HCHO* on Si-terminated TiSi2(021) (C49 phase, cell with a < c < b) | detailed balance with unit sticking on optB88-vdW//rev-vdW-DF2 (remark: the same calculation in rev-vdW-DF2 missed its lab check on binding energies; the surface itself rearranges) | log10 of the desorption rate constant in s⁻¹ at 200 °C -2.3 | log10 of the desorption rate constant in s⁻¹ at 300 °C 1.2 | log10 of the desorption rate constant in s⁻¹ at 400 °C 3.5
Si(OSiH3)2F–OSiH3 + H2O (aqueous Si–O cleavage assisted by HF, SiO2 cluster model), 3 extra explicit H2O, [etchant] = 1 M, associative pathway | PBE0-D3(BJ)/SMD//B3LYP-D4 (remark: this method missed its lab check) | Gibbs free energy barrier at 25 °C (largest rise from the reactants or any preceding minimum) 70.0 kJ/mol | log10 of the reaction rate per bond in 1/s from the Eyring equation at 25 °C with 1 M etchant 0.5
splitting of Ta((CH3)3CN)(NH2) into Ta(NH2) and (CH3)3CN (all species adsorbed) on nitrogen-terminated epsilon-TaN(10-11) | RPBE//rev-vdW-DF2 (remark: this method puts whole depositions too far uphill) | ΔE_rxn (species adsorbed separately) 0.51 eV
amorphous In-Ga-Zn oxide (In:Ga:Zn = 1:1:2), O atom (of a hydroxyl; neighbours Zn at 1.89 Å (which has 4 O), Zn at 1.94 Å (4 O), In at 2.29 Å (6 O); H at 1.002 Å; 1.0 Å from the defect) at interstitial H (charge -1; as a hydroxyl; nearest metals Zn at 2.6 Å, Zn at 2.6 Å, Ga at 2.6 Å, Ga at 2.6 Å and In at 2.9 Å) | r2SCAN (remark: such values missed their lab check; a learned potential made the glass; metals trap two of the electrons, and in HSE06 such forms are almost never as stable as charge +1; includes a lasting rearrangement of the glass) | ¹⁷O C_Q -4.46 MHz | asymmetry parameter of the nuclear quadrupole interaction 0.41
the reaction Si2H6* → 2 SiH3* on Sc/Si-terminated ScSi(010) (axes c < a < b) | optB88-vdW//rev-vdW-DF2 (remark: not checked against measurements) | ΔE_rxn (species adsorbed separately) -0.27 eV
the aqueous half-reaction [VOF2(HF)(H2O)2]⁺ + H⁺ + e⁻ ⇌ [VF3(H2O)3]⁺ | ωB97M-V/C-PCM//B3LYP-D4 with no outer waters (remark: the same calculation in ωB97M-V/SMD missed its lab check) | E° vs SHE 1.64 V
Hf + Au system (two neutral atoms in free space), lowest-energy electronic solution found, vs. two non-interacting atoms | scalar-relativistic LDA (remark: not checked against measurements; lacks spin-orbit coupling, which matters here) | interatomic potential at 1.1 Å 180.6 eV | interatomic potential at 1.2 Å 112.1 eV | interatomic potential at 1.3 Å 69.93 eV | interatomic potential at 1.4 Å 43.31 eV | interatomic potential at 1.5 Å 26.25 eV | interatomic potential at 1.6 Å 15.30 eV
gaseous Fe(C2Me2)(CO)3, name: (2-butyne)tricarbonyliron | binary-encounter-Bethe (BEB) theory on Hartree-Fock orbitals with an ωB97M-V threshold (remark: not checked against measurements; its ionization threshold is unsure; Hartree-Fock's electronic state may differ from DFT's) | total electron-impact ionization cross section Q_ion(50 eV) 17.5 Å² | total electron-impact ionization cross section Q_ion(70 eV) 19.4 Å² | total electron-impact ionization cross section Q_ion(100 eV) 19.7 Å² | total electron-impact ionization cross section Q_ion(200 eV) 16.8 Å² | total electron-impact ionization cross section Q_ion(500 eV) 10.5 Å² | total electron-impact ionization cross section Q_ion(1000 eV) 6.52 Å²
CrB-type vanadium monoboride | RPBE//rev-vdW-DF2 (remark: not checked against measurements) | Gibbs free energy of formation at 200 °C (harmonic approximation) -0.815 eV/atom | Gibbs free energy of formation at 300 °C (harmonic approximation) -0.808 eV/atom | Gibbs free energy of formation at 400 °C (harmonic approximation) -0.801 eV/atom
single Pt atom on free-standing graphene with an O-doped divacancy (4 rim C atoms replaced by O) | HSE06+rVV10 on r2SCAN+rVV10 geometries (remark: not checked against measurements) | permeation barrier across the sheet, referenced to the landing site 2.90 eV
gaseous CH3OH, 10 Pa diluted in 100 Pa N2 | unimolecular rate theory on ωB97M-V//PBE0-D3(BJ) (remark: this method missed its lab check on main-group rates) | log₁₀ k_uni,tot (s⁻¹), upper bound for one-step decomposition at T = 100 °C -38.3 | log₁₀ k_uni,tot (s⁻¹), upper bound for one-step decomposition at T = 200 °C -27.2 | log₁₀ k_uni,tot (s⁻¹), upper bound for one-step decomposition at T = 300 °C -20.0 | log₁₀ k_uni,tot (s⁻¹), upper bound for one-step decomposition at T = 400 °C -15.0
SiI2 on Si-terminated tetragonal MoSi2(112) | r2SCAN+rVV10//rev-vdW-DF2 (remark: the same calculation in rev-vdW-DF2 missed its lab check on binding energies; a pose with a barely broken bond is lower; some starts fell apart, so it may be short-lived) | G_ads (harmonic), 10 Pa, 200 °C -1.33 eV | G_ads (harmonic), 10 Pa, 300 °C -1.06 eV | G_ads (harmonic), 10 Pa, 400 °C -0.79 eV
monoclinic (P21/c) Hf0.5Zr0.5O2 with Si on 9.38% of the cation sites, stress-free, one quasi-random Zr15Hf14Si3O64 cell | r2SCAN+rVV10 (remark: the monoclinic phase is strongly distorted) | mass per unit volume 7.555 g/cm3 | effective polar optical phonon frequency 339 cm⁻¹
clean (110) facet of Mo, Mo(C6H6)2 adsorbed on a full inhibitor layer of aniline (bound by aniline → C6H6N* + ½ H2; 2.6 per nm²), less one molecule per cell,, slab cell with a surface area of 1.54 nm² | transition-state theory on optB88-vdW//r2SCAN+rVV10 (remark: not checked against measurements; a structure isn't fully relaxed; with estimated vibrations) | Arrhenius Ea for molecular desorption at 250 °C 1.37 eV | log10 of the rate coefficient for molecular desorption in s⁻¹ at 150 °C 1.4 | log10 of the rate coefficient for molecular desorption in s⁻¹ at 250 °C 4.5 | log10 of the rate coefficient for molecular desorption in s⁻¹ at 350 °C 6.6
Ca2N (space group R-3m) | r2SCAN (remark: without dispersion, so weakly bound layers or chains may lie too far apart) | a-axis length of the hexagonal cell 3.591 angstrom | lattice parameter c (hexagonal setting) 19.312 angstrom
cyclo[CH(SiCl3)CHCHCHCH] adsorbed on Ni/Si-terminated NiSi(010) (axes b < a < c) | RPBE//rev-vdW-DF2 (remark: the same calculation in rev-vdW-DF2 missed its lab check) | binding energy to the surface (negative if bound) -0.78 eV | E_form using HCl, SiH4, CH4 and H2 gases as references 3.74 eV
InGaZnO4 (IGZO) (space group P2/m, #10), Sn–N complex (Sn_Ga–N_O), cation-ordered structure, lowest-energy configuration for each charge state | DD-r2SCAN (remark: its two charges lie on unlike sites or axes; not checked against measurements) | charge-state transition level (1+/0) referenced to the VBM 1.99 eV | rate of change with pressure of ET − EV for the (+1/0) level -15 meV/GPa | pressure coefficient of EC − ε(+1/0) 38 meV/GPa
NiSi2 (nickel disilicide) (space group Fm-3m, #225), shear displacement by [100] across the (001) plane, cut at d = 1.39 Å, in-plane biaxial strain ε∥ = −2% (tension positive) | LDA on r2SCAN geometries (remark: not checked against measurements) | γus (normal relaxation only) 1681 mJ/m²
gas-phase dissociation AlMe2(OtBu)⁻ → AlMe(OtBu)⁻ + CH3 | ωB97M-V//ωB97X-D3(BJ) (remark: not checked against measurements; the ion is at best metastable) | dissociation energy D_0 2.29 eV
gas-phase dissociative ionization e⁻ + TiCp(NMe2) → Ti(NMe2) + Cp⁺ + 2 e⁻ | r2SCAN-D4//ωB97X-D3(BJ) (remark: not checked against measurements; a ground state's spin is unsure) | thermodynamic energy threshold E_thr at 0 K 12.39 eV
bond scission of adsorbed C2H6 that gives C2H5* and H* on ruthenium (10-15) | RPBE//rev-vdW-DF2 | transition-state energy relative to the gas-phase reactant 0.80 eV
an isolated pair of neutral B and Ca atoms, lowest electronic state found, head-on collision, by centre-of-mass energy | scalar-relativistic Hartree-Fock (remark: not checked against measurements) | minimum internuclear distance at a collision energy of 1 eV 1.908 angstrom | minimum internuclear distance at a collision energy of 3 eV 1.699 angstrom | minimum internuclear distance at a collision energy of 10 eV 1.326 angstrom | minimum internuclear distance at a collision energy of 30 eV 0.994 angstrom | minimum internuclear distance at a collision energy of 100 eV 0.732 angstrom | minimum internuclear distance at a collision energy of 300 eV 0.4969 angstrom
180° polarization domain wall on (21-30) in wurtzite-structure Zn0.750Mg0.250O, IDB* with kinks 2.5 u.c. apart, migration step = shift of the existing kinks, one random sample, N = 216 sites | r2SCAN+rVV10 | average bond length of Zn in the domain interior 1.970 angstrom | average bond length of Mg in the domain interior 1.959 angstrom | average bond length of Zn at the domain wall 1.969 angstrom | average bond length of Mg at the domain wall 1.957 angstrom
the aqueous equilibrium [TiO(OH)4]²⁻ + C2H4O2 ⇌ [TiO(C2H3O2)(OH)3(H2O)]²⁻, ligand, in any protonation state: acetate | ωB97M-V/SMD//B3LYP-D4 with 12 explicit outer waters plus a DLPNO-CCSD(T) correction found without them (remark: not checked against measurements, and ωB97M-V/SMD's mean absolute error on binding constants is 1.8 log units) | log K at 25 °C 5.3
Ta_2 on clean GaN(10-10), minimum-energy surface-parallel geometry | r2SCAN+rVV10 | closest Ta···Ta contact within the cluster 2.83 angstrom | shortest distance to a surface N atom 1.91 angstrom | qB(cluster) 2.60 e | total Hirshfeld spin moment of the cluster 1.7 μB | metal–support adhesion energy of the whole cluster, with the free cluster held in its adsorbed shape (positive if bound) 9.30 eV
a-TiO2 with a surface OH coverage of 4.1 per nm², HfCl4 adsorbed on a full inhibitor layer of (dimethylamino)trimethylsilane (bound by SiMe3(NMe2) + H* → SiC3H9* + C2H7N; 3.4 per nm²), lateral cell area 1.46 nm², under 10 Pa of gas | transition-state theory on HSE06-D3(BJ)//r2SCAN+rVV10 (remark: not checked against measurements; it binds more strongly between the inhibitors; one patch of a glass that a learned potential made; rates may be too high at low temperature; with estimated vibrations) | log10 θ_mol,eq (fractional, non-reactive) at 250 °C -8.0
clean Co(0001) single-crystal surface, ordered monolayer of the thiol C11H24S (R-SH → RS* + ½ H2, R = undecyl), 5.44 molecules per square nanometre, with 2 in the computational cell | BEEF-vdW on rev-vdW-DF2 geometries (remark: this kind of calculation missed its lab check; such changes were mostly too negative) | coating-induced work function change -1.53 eV
gas-phase dissociative electron attachment e⁻ + SnMeI → SnMe⁻ + I | ωB97M-V//ωB97X-D3(BJ) (remark: not checked against measurements) | thermodynamic energy threshold E_thr at 0 K 1.88 eV
antipolar orthorhombic (Pbca) ZrO2 with Sr on 3.12% of the cation sites and compensating vacancies on 1.56% of the O sites, clamped to the polar phase's (111) plane at +3% biaxial strain, in its own lowest orientation, one quasi-random Zr31SrO63 cell | LDA (remark: not checked against measurements) | relative energy (polar Pca2_1 film = 0) 4.8 meV per formula unit
ordered Hf0.5Zr0.5O2 (space group Pc, #7), O–H complex (O_i–H_i), polar orthorhombic phase, Hf and Zr in alternate (001) planes, charge -3, C1 symmetry, local vibrational mode: the 4th highest of 4, mostly of atoms other than the defect's H and O | r2SCAN (remark: its lab check passed, but had no case like this; may lie within the host's longitudinal optical band) | harmonic wavenumber shift Δν on substituting ¹⁸O for ¹⁶O at the defect's oxygen site -2.4 cm⁻¹
ZnO (zinc oxide), vacancy–Ag complex (V_O–Ag_Zn), charge +1, atom: Zn with 3 O at 1.89 to 1.91 Å, 2.3 Å from the defect | r2SCAN | net Bader charge on Zn in the ground state 1.18 e | Bader charge difference Δq of Zn (defective minus pristine crystal) -0.09 e
gas-phase ion-pair formation e⁻ + HfMe → Hf⁺ + CH3⁻ + e⁻ | B2GP-PLYP-D3(BJ)//ωB97X-D3(BJ) (remark: not checked against measurements; an atom's spin-orbit lowering may be too small) | thermodynamic energy threshold E_thr at 0 K 9.47 eV